bismuth metasilicate (Bi2SiO5) [Cmc21, orthorhombic], (110)-oriented surface, terminated by Bi over O, from the bulk band edges by r²SCAN → electron affinity 1.8 eV
(10-14) rhombohedral gallium fluoride surface, terminated by F over GaF, from the bulk band edges by HSE → electron affinity 6.0 eV
CrSb(PO4)2 [P21/m], (010) surface, ending in 2 O over CrSbP2O4, from the bulk band edges by r2SCAN+U → electron affinity 4.7 eV
(10-1) ScAuBaTe3 surface [P21/m, monoclinic], terminated by Ba over Te, from the bulk band edges by HSE → electron affinity 2.1 eV
(10-10) AuK5P2 surface [P63/mmc, hexagonal], terminated by a half layer of K over K3AuP2, from the bulk band edges by r2SCAN+rVV10 → electron affinity 1.0 eV
(11-2) VMnF5 surface [C2/c, monoclinic], terminated by 2 F over F, from the bulk band edges by r2SCAN+U → electron affinity 4.7 eV
(001) MnBaP2O7 surface [P21/c, monoclinic], terminated by O over Ba, from the bulk band edges by r2SCAN+U → electron affinity 1.2 eV
(10-10) stillwellite-type strontium borophosphate surface, terminated by O (out of SrPO) over O, SrP (out of SrPO) and O, from the bulk band edges by r²SCAN → electron affinity 1.1 eV
(101) Sc2SrS4 surface [Pnma, orthorhombic], terminated by S over ScS, from the bulk band edges by HSE → electron affinity 4.1 eV
(001) MgAg3F6 surface [P21/c, monoclinic], terminated by 2 F over AgMg, from the bulk band edges by HSE → electron affinity 5.7 eV
(001) C4H14Br4N2Pb surface [P-1, triclinic], terminated by a half layer of Pb over 2 Br, from the bulk band edges by HSE → electron affinity 2.4 eV
(10-12) TaTiBiO6 surface [P-31c, trigonal], terminated by 2 O over 2 O and TiTa, from the bulk band edges by r²SCAN → electron affinity 4.1 eV